DFT results

cubic aluminum antimonide (AlSb) (F4̄3m), (111) cleavage, separated into stepped faces in a 8.73 Å by 8.73 Å, 60° simulation cell | PBEsol on rescaled r2SCAN geometries (remark: not checked against measurements; the clean faces are a reconstruction, which may need heat to form; may depend on the slab's thickness) | relaxed work of separation W_sep for the lowest-energy structure found with r2SCAN (both surfaces combined) 1.45 J/m²